DFT results

r2SCAN + SOC gives conduction electrons in Sr9Cu2Zn4O14 (space group C2/m) a thermoelectric power at 300 K and a carrier density of 1e+18 cm⁻³ of -444 uV/K, a thermoelectric power at 300 K and a carrier density of 1e+19 cm⁻³ of -251 uV/K and a thermoelectric power at 300 K and a carrier density of 1e+20 cm⁻³ of -92 uV/K.
DFT (r2SCAN) gives B2 CoGa a lattice vibrational free energy at 50 K of 36 meV per atom, a lattice vibrational free energy at 100 K of 34 meV per atom, a lattice vibrational free energy at 200 K of 19 meV per atom, a lattice vibrational free energy at 298 K of -6 meV per atom, a lattice vibrational free energy at 600 K of -124 meV per atom and a lattice vibrational free energy at 1000 K of -341 meV per atom.
DFT (r2SCAN) predicts that DyCuAl (space group P-62m) has an electron–phonon mass-enhancement parameter λ of 0.44, a relative contribution of the three lowest phonon branches to λ of 26 %, a superconducting critical temperature Tc in the absence of 4f moments of 0.49 K, a Tc (anisotropic gap, no 4f moments) of 0.58 K, a McMillan superconducting critical temperature in the absence of 4f moments of 0.58 K and a critical temperature Tc from the Allen–Dynes formula with the 4f electrons treated as nonmagnetic of 0.59 K.
r2SCAN and r2SCAN+rVV10 predicts that AgP3Se6 (space group C2) has a wavenumber of the highest-lying longitudinal polar phonon of 495 1/cm.